Calculated properties

r²SCAN predicts that HfTe3Se [Ama2] has a mean Se–neighbor distance (3 nearest neighbors) of 2.771 Å.
rVV10 gives HfZrTaTe6 [Cm] a ΔE<sub>f</sub> of -0.60 eV atom⁻¹.
r2SCAN+rVV10 gives Al on the Co site (Al<sub>Co</sub>) in Fe-Co-Ni compound Fe<sub>2</sub>CoNi<sub>9</sub> [P4/mmm] (1 in 4) a substitution energy E<sub>sub</sub> of -1.65 eV.
r2SCAN-L gives Ir2Co3 [I4/mmm] a density of electronic states g(E) within roughly 0.4 eV on either side of the Fermi level of 1.162 states/eV per atom, a spin polarization P close to the Fermi level of -36.45 % and a highest spin moment of any atom of 1.784 μ_B.
r²SCAN predicts that the (0001) facet of Au-Bi compound Au<sub>2</sub>Bi<sub>3</sub> [P6<sub>3</sub>/mmc] (20.0 Å film) has a workfunction of 4.23 eV.
PBEsol predicts that a neutral Al-on-B antisite in ScAl2B6 [P6/mmm] (54-atom cell, from the pure elements) has an E<sub>form</sub> of 4.09 eV.
r2SCAN+rVV10 gives a neutral vacancy on the Zr sublattice (V<sub>Zr</sub>) in Zr-Fe-Ga compound Zr<sub>4</sub>FeGa [P4/mcc] (24-atom cell) a density of electronic states g(E) within roughly 0.4 eV on either side of the Fermi level of 1.078 states/eV per atom.
r²SCAN gives MgBaS<sub>2</sub>O<sub>8</sub> [R-3] a unit-cell parameter a of 4.904 Å and a lattice parameter c of 21.95 Å.
OFR2 predicts that Au on the Mg site (Au<sub>Mg</sub>) in åkermanite (MgCa<sub>2</sub>Si<sub>2</sub>O<sub>7</sub>) (1 in 4) (remark: doubtful: it includes the strain energy of another functional's geometry) has a substitution energy E<sub>sub</sub> of 7.47 eV.
PBEsol predicts that the Ta-Au compound TaAu<sub>5</sub> [P4/mmm] has a density of electronic states g(E) within roughly 0.2 eV on either side of the Fermi level of 0.478 states/eV per atom, a Voigt–Reuss–Hill shear modulus of 40.54 GPa, a modulus of elasticity (Hill average) of 113.3 GPa, an elastic stiffness constant C<sub>11</sub> of 237.5 GPa, an elastic stiffness constant C<sub>12</sub> of 146.5 GPa and an elastic stiffness constant C<sub>13</sub> of 168.2 GPa.
r²SCAN predicts that the zirconium tungsten nitride ZrWN<sub>2</sub> [P-6m2] has a unit-cell parameter a of 3.651 Å and a lattice parameter c of 4.421 Å.
r²SCAN predicts that Mo on the Nb site (Mo<sub>Nb</sub>) in Nb-Cr-Fe compound Nb<sub>2</sub>Cr<sub>3</sub>Fe [R-3m] (1 in 8) has a unit-cell parameter a of 4.795 Å, a lattice parameter c of 12.33 Å, a ⟨d<sub>NN</sub>⟩ (dopant site, 16-fold coordination) of 2.878 Å and a ΔV<sub>atom</sub>/V<sub>atom</sub> of -0.768 %.
HSE12+SOC predicts that Sb on the P site (Sb<sub>P</sub>) (next to 3 Al and 1 In) in Al<sub>5</sub>InN<sub>3</sub>P<sub>3</sub> [P3m1] (1 in 12) has a density of electronic states g(E) within roughly 0.4 eV on either side of the Fermi level of 0.043 states/eV per atom.
WC predicts that a film with its surfaces parallel to the (11-20) planes of vanadium thallium fluoride VTlF<sub>2</sub> (about 10 Å thick (on the ordered crystal's own axes)) has a theoretical band gap E<sub>g</sub> of 0.00 eV.
HSE12s predicts that the (100) facet of Rh-Pt compound RhPt<sub>3</sub> [I4/mmm] (7.8 Å film) (remark: doubtful: it includes the strain energy of another functional's geometry) has a γ<sub>surf</sub> of 2.10 J m-2.
r²SCAN gives a neutral Zn-on-Mg antisite in MgZnGa4O8 [R3m] (56-atom cell, from the pure elements) an E<sub>form</sub> of 3.02 eV.